dibarium nitride (Ba2N) in R-3m, No. 166, (10-11) facet, 16.8 Å thick layer | SOGGA | density of states within about 0.2 eV of the Fermi energy 0.637 states/eV per atom
As1 Rh1 Sr1 in P6_3/mmc, No. 194, (11-20) facet, 8.3 Å thick layer | r²SCAN | density of states within about 0.2 eV of the Fermi energy 0.644 states/eV per atom
Ag2 Ba1 Y1 in P4/mmm, No. 123, (110) facet, 8.0 Å thick layer | MS-PBEl | density of states within about 0.2 eV of the Fermi energy 1.020 states/eV per atom
HfZrNb2Sn2 in I4mm, (100) surface, 8.0 Å film | HSE | density of states within about 0.2 eV of the Fermi energy 0.882 states/eV per atom
IrPd5 in P-6m2, (11-20) surface, 5.5 Å film | r²SCAN | density of states within about 0.2 eV of the Fermi energy 1.830 states/eV per atom
Al4 Co1 Ni2 in C2/m, No. 12 | vdW-DF3-opt2 | density of states within about 0.2 eV of the Fermi energy 0.355 states/eV per atom
Nb4AlC2As in P-6m2, (11-20) surface, 8.0 Å film | r²SCAN | density of states within about 0.2 eV of the Fermi energy 0.626 states/eV per atom
Cu2 Ga2 Y1 in P4/nmm, No. 129, (100) facet, 6.1 Å thick layer | mBEEF | density of states within about 0.2 eV of the Fermi energy 0.642 states/eV per atom
Nb2WS6 in C2/m | r2SCAN-L (remark: doubtful) | density of states within about 0.2 eV of the Fermi energy 0.326 states/eV per atom
Ca1 Ga4 Ni1 Pd2 in R-3m, No. 166 | N12 | density of states within about 0.2 eV of the Fermi energy 0.369 states/eV per atom
Bi1 C1 Y3 in P4/mbm, No. 127 | GGA-PBEsol | density of states within about 0.2 eV of the Fermi energy 0.624 states/eV per atom
Pd3 Se2 in R32, No. 155 | MS1 | density of states within about 0.2 eV of the Fermi energy 0.348 states/eV per atom